r2SCAN meta-GGA gives monoclinic In3AlP3Sb in Pm (+2.4% strain along the [100] axis, no transverse cell relaxation) a mean NN distance of 2.528 angstrom, a smallest first-neighbour distance of indium of 2.576 angstrom and a maximum first-shell bond length around indium of 2.811 angstrom.
HSE06 hybrid DFT predicts that thortveitite-type In2Ge2O7 in C2/m (+2.4% shear, axes [100] and [010]) has a mean NN distance of 1.810 angstrom, a smallest first-neighbour distance of germanium of 1.724 angstrom and a maximum first-shell bond length around germanium of 1.754 angstrom.
r2SCAN meta-GGA gives monoclinic AlGaS2Se in Cm ((100) biaxial strain, ε∥ = +1%, ε⊥ = 0) a mean NN distance of 2.267 angstrom, a smallest first-neighbour distance of gallium of 2.211 angstrom and a maximum first-shell bond length around gallium of 2.436 angstrom.
HSE06 hybrid DFT predicts that monoclinic Sn2Pb2Se2STe in Cm ((001) biaxial strain, ε∥ = +3%, ε⊥ = 0) (remark: doubtful: the cells may differ in a second way, such as a distortion that only some of them made, so their differences needn't come from the stated change) has a mean NN distance of 2.898 angstrom.
r²SCAN+rVV10 gives orthorhombic HgPbS2 in Amm2 (in the unit cell of PbSnS2) a mean NN distance of 2.691 angstrom and an average Hg-site bond length (first coordination sphere) of 2.540 angstrom.
r2SCAN meta-GGA predicts that hcp Ni (+1.5% shear, axes [1-100] and [11-20]) has a mean NN distance of 2.427 angstrom, a smallest first-neighbour distance of nickel of 2.427 angstrom and a maximum first-shell bond length around nickel of 2.482 angstrom.
r2SCAN meta-GGA gives NiAlGa in Amm2 (on the lattice of NiZnGa) a mean NN distance of 2.448 angstrom and a mean distance d_avg of the 10 nearest atoms from the Al site of 2.629 angstrom.
r2SCAN meta-GGA gives CsLiZnF6 in P312 (on the lattice of CsLiHgF6) a mean NN distance of 2.051 angstrom and a mean distance d_avg of the 6 nearest atoms from the Zn site of 1.901 angstrom.
HSE06 hybrid DFT predicts that orthorhombic GaLaOTe2 in Pca21 (in the unit cell of LaGaOSe2) has a mean NN distance of 2.454 angstrom and an average Te-site bond length (first coordination sphere) of 2.560 angstrom.
r2SCAN meta-GGA predicts that cubic Al in Fm-3m (+3.38% shear, axes [001] and [110]) has a mean NN distance of 2.791 angstrom, a smallest first-neighbour distance of aluminum of 2.791 angstrom and a maximum first-shell bond length around aluminum of 2.858 angstrom.
r2SCAN meta-GGA gives tetragonal Nb6VTi in P4/mmm (in the unit cell of TiVMo6) a mean NN distance of 2.698 angstrom and a mean distance d_avg of the 8 nearest atoms from the Nb site of 2.708 angstrom.
r2SCAN meta-GGA predicts that tetragonal Au2NaCl3 in I4/mmm (in the unit cell of NaAg2Cl3) has a mean NN distance of 2.756 angstrom and a mean distance d_avg of the 6 nearest atoms from the Au site of 2.775 angstrom.
r2SCAN meta-GGA gives rhombohedral Al2In2P3Sb in R3m (in the unit cell of Ga2Al2P3Sb) a mean NN distance of 2.379 angstrom and a mean distance d_avg of the 4 nearest atoms from the In site of 2.484 angstrom.
r2SCAN meta-GGA predicts that orthorhombic Zr4Sn3HfN2 in Fmmm (in the unit cell of HfTi3Zr4N2) has a mean NN distance of 2.338 angstrom and a mean distance d_avg of the 2 nearest atoms from the Sn site of 2.160 angstrom.
DFT (PBEsol) predicts that Sr2BiSb2 in Immm (on the lattice of Ba2BiSb2) has a mean NN distance of 3.296 angstrom and a mean distance d_avg of the 8 nearest atoms from the Sr site of 3.594 angstrom.
r2SCAN meta-GGA gives CoPt2NiSi2 in R3m (+1.5% biaxial strain in the (0001) plane, other dimensions held) a mean NN distance of 2.302 angstrom, a smallest first-neighbour distance of nickel of 2.257 angstrom and a maximum first-shell bond length around nickel of 2.339 angstrom.
r2SCAN meta-GGA predicts that V3Ru in Pm-3n (on the lattice of V3Co) has a mean NN distance of 2.376 angstrom and a mean distance d_avg of the 12 nearest atoms from the Ru site of 2.580 angstrom.
r²SCAN+D3(BJ) predicts that 1T-VSe2 (+3% shear, axes [1-100] and [11-20]) has a mean NN distance of 2.471 angstrom, a smallest first-neighbour distance of vanadium of 2.471 angstrom and a maximum first-shell bond length around vanadium of 2.508 angstrom.
r2SCAN meta-GGA gives orthorhombic PdPt2Si in Fmmm (in the unit cell of Pt2PdAl) a mean NN distance of 2.498 angstrom and a mean distance d_avg of the 12 nearest atoms from the Si site of 2.765 angstrom.
r2SCAN meta-GGA predicts that trigonal AlGa4InSb6 in P3m1 (-4.5% strain along the [11-20] axis, no transverse cell relaxation) has a mean NN distance of 2.631 angstrom, a smallest first-neighbour distance of antimony of 2.620 angstrom and a maximum first-shell bond length around antimony of 2.796 angstrom.
r2SCAN meta-GGA predicts that hexagonal VC2 in P6/mmm (in the unit cell of VB2) has a mean NN distance of 1.912 angstrom and a mean distance d_avg of the 3 nearest atoms from the C site of 1.724 angstrom.
r2SCAN meta-GGA gives hexagonal LuCaNaH6 in P-6 ((0001) biaxial strain, ε∥ = -1.5%, ε⊥ = 0) a mean NN distance of 2.163 angstrom, a smallest first-neighbour distance of sodium of 2.190 angstrom and a maximum first-shell bond length around sodium of 2.190 angstrom.
r2SCAN meta-GGA gives tetragonal Nb2V in I4/mmm (in the unit cell of VMo2) a mean NN distance of 2.650 angstrom and a mean distance d_avg of the 8 nearest atoms from the Nb site of 2.697 angstrom.
r2SCAN meta-GGA predicts that monoclinic GaKBr3 in C2/m (in the unit cell of RbGaBr3) has a mean NN distance of 2.612 angstrom and a mean distance d_avg of the 9 nearest atoms from the K site of 3.691 angstrom.
DFT (PBEsol) gives KHg2BSe2S2 in Pmn21 (on the lattice of AgHg2BSe2S2) a mean NN distance of 2.198 angstrom and a mean distance d_avg of the 4 nearest atoms from the K site of 2.936 angstrom.
r2SCAN meta-GGA gives orthorhombic ZnPbSe2 in Pmn21 (in the unit cell of HgZnSe2) a mean NN distance of 2.509 angstrom and a mean distance d_avg of the 4 nearest atoms from the Pb site of 2.949 angstrom.
rVV10 gives trigonal TiZrHfS6 in P3m1 (under uniaxial strain of +0.75% in the [11-20] direction) (remark: doubtful: the cells may differ in a second way, such as a distortion that only some of them made, so their differences needn't come from the stated change) a mean NN distance of 2.517 angstrom, a smallest first-neighbour distance of titanium of 2.413 angstrom and a maximum first-shell bond length around titanium of 2.563 angstrom.
r2SCAN meta-GGA predicts that rhombohedral ZnRb4Sb2 in R-3m (in the unit cell of K4ZnSb2) has a mean NN distance of 3.105 angstrom and an average Rb-site bond length (first coordination sphere) of 3.962 angstrom.
r2SCAN meta-GGA gives GaNb2C MAX phase ((11-20) biaxial strain, ε∥ = +2.4%, ε⊥ = 0) a mean NN distance of 2.372 angstrom, a smallest first-neighbour distance of niobium of 2.198 angstrom and a maximum first-shell bond length around niobium of 2.222 angstrom.
r2SCAN meta-GGA gives monoclinic ScIn2AsS3 in Cm a mean NN distance of 2.461 angstrom, a unit-cell parameter b of 4.112 angstrom, a cell length c of 7.044 angstrom, an angle β between the conventional lattice vectors a and c of 99.65 degrees and an In–neighbour distance averaged over the 4 closest atoms of 2.542 angstrom.
r2SCAN meta-GGA predicts that rhombohedral Pd2AuLa in R3m (in the unit cell of LaAuCu2) has a mean NN distance of 2.700 angstrom and an average Pd-site bond length (first coordination sphere) of 2.782 angstrom.
r2SCAN meta-GGA predicts that TaCu in Cmmm (on the lattice of TaAl) has a mean NN distance of 2.815 angstrom and a mean distance d_avg of the 12 nearest atoms from the Cu site of 2.866 angstrom.